{"formula": "amorphous InGaZnO4 of low density (5.24 g/cm³)", "case": "Zn atom (bonded to 4 O at 1.90 to 2.14 Å), defect-free, quenched sample 6", "xc": "r2SCAN with semicore states", "remark": "such values missed their lab check; a learned potential made the glass", "zinc-67 quadrupolar coupling C_Q [MHz]": 30.9}